Calculated properties

At the r2SCAN+rVV10 with HSE06 band edges level, B2 TbMg(100)/wurtz-stannite Cu<sub>2</sub>CdSiS<sub>4</sub>(010) (remark: this method failed a lab check: a barrier's change between two metals on one substrate; 4f levels left out) shows an electron barrier of 1.12 eV and a hole barrier of 1.24 eV.
At the HSE06+SOC level, Si0.0625Ge0.9375/Si0.34375Ge0.65625 on Si0.0625Ge0.9375(001) shows an electron barrier from the first layer into the second of -0.177 eV, a hole barrier from the first layer into the second of 0.167 eV, a calculated first layer's gap of 0.783 eV and a calculated second layer's gap of 0.773 eV.
At the r2SCAN+rVV10 level, anti-PbCl2-type Cs<sub>2</sub>S(100) covered by CsCl-type NdCd(100) (remark: this method failed a lab check: work of separation) shows a work of separation of 0.43 J/m².
According to r2SCAN+rVV10, tetragonal HgCdTe<sub>2</sub>(100) [zincblende (110)] covered by kagome CoSn(0001) (remark: this method failed a lab check: work of separation) has a work of separation of 1.72 J/m².
At the r2SCAN+rVV10 with HSE06 band edges level, monolayer MoSi2N4 on Rh(110) (remark: this method failed a lab check: a barrier's change between two contacts, against spectra) shows an electron barrier of 0.204 eV and a hole barrier of 2.173 eV.
At the r2SCAN+rVV10 with HSE06 band edges level, a mullite-type Bi<sub>2</sub>Al<sub>4</sub>O<sub>9</sub>(001)/monoclinic Bi<sub>2</sub>Se<sub>3</sub>O<sub>10</sub>(100) stack shows a valence offset (film less substrate) of 0.95 eV.
At the a dielectric-dependent hybrid+SOC level, β-Al1.5Ga0.5O3/β-Ga2O3 on β-Al1.5In0.25Ga0.25O3(010) shows an electron barrier from the first layer into the second of -1.525 eV, a calculated first layer's gap of 6.879 eV and a calculated second layer's gap of 5.195 eV.
At the r2SCAN+rVV10 level, SnSe(010) [Cmcm] covered by rhombohedral NiS(11-20) (remark: this method failed a lab check: work of separation) shows a work of separation of 0.54 J/m².
According to r2SCAN+rVV10, an Ir(001) coating on Ta<sub>2</sub>O<sub>5</sub>(111) (B-type pentoxide structure) (remark: this method failed a lab check: a work of adhesion's change between two substrates) has a work of separation of 1.27 J/m², a work of adhesion (at most twice the metal's surface energy) of 1.27 J/m² and a contact angle of 130 degrees.
According to r2SCAN+rVV10, cubic C(100) covered by hexagonal GaN(11-20) has a work of separation of 4.51 J/m², a shortest distance across of 1.30 Å and an interface dipole of -2.71 eV.
According to r2SCAN+rVV10 with HSE06 band edges, PtSTe on WSi2N4 (remark: this method failed a lab check: barrier for holes) has a hole barrier from the lower sheet into the upper of -0.782 eV.
At the r2SCAN+rVV10 level, P-6m2 WN(10-10) on Pmc21 AlInN2(010) [wurtzite (10-10)] shows a shortest distance across of 1.83 Å and an interface dipole of 1.48 eV.
At the r2SCAN with HSE06 band edges level, the LaRh<sub>3</sub>/ZnO(0001) metal-semiconductor junction (remark: this method failed its lab check) shows an electron barrier of -0.40 eV and a hole barrier of 2.90 eV.
According to r2SCAN+rVV10, P-3m1 Ge2Sb2Te5(0001) on P-3m1 MgI2(0001) has a work of separation of 0.24 J/m², a shortest distance across of 4.18 Å and an interface dipole of 0.16 eV.
At the r2SCAN+rVV10 with HSE06 band edges level, P63/mmc Mg(10-10) on I-42d CuBS2(101) (remark: this method failed a lab check: a barrier's change between two metals on one substrate) shows an electron barrier of 1.38 eV and a hole barrier of 1.35 eV.
According to r2SCAN with HSE06 band edges, HfC on CdTe(001) (remark: this method failed a lab check: a barrier's change between two contacts on one III–V crystal; this method failed a lab check: a barrier's change between two nitrides or other such compounds on Si or Ge) has an electron barrier of 0.64 eV and a hole barrier of 0.60 eV.